Simulation summary

Task: estimate the r2SCAN, contact part result for Na3Li5Fe4O12 in C2 (element: Fe).
Answer: Fe contact hyperfine field B_c 29.7 T

Q: What does r2SCAN, contact part give for Ba2 Fe1 O6 Sb1 in Cmmm, no. 65 (element: Fe)?
A: The Fe contact hyperfine field B_c is 27.1 T.

Task: estimate the r2SCAN, contact part result for Ba2 Fe1 O6 Ti1 in R-3m, no. 166 (element: Fe).
Answer: Fe contact hyperfine field B_c 27.5 T

Task: estimate the r2SCAN, contact part result for rhombohedral iron(III) fluoride (element: Fe).
Answer: Fe contact hyperfine field B_c 35.8 T

Task: estimate the r2SCAN, contact part result for C2 Fe1 Li1 N4 in Pnnm, no. 58 (element: Fe).
Answer: Fe contact hyperfine field B_c 24.4 T

Q: What does r2SCAN, contact part give for Ca2 Fe1 O6 Ta1 in R3, no. 146 (element: Fe)?
A: The Fe contact hyperfine field B_c is 28.0 T.